Computed values

We ran DFT-HSE06 on orthorhombic AsCa4F2P in Pmm2, No. 25 (remark: doubtful: it includes the strain energy of another functional's geometry) and found that its mixing enthalpy with respect to Pmmn Ca2PF and Pmmn Ca2AsF is 1.936 meV atom⁻¹.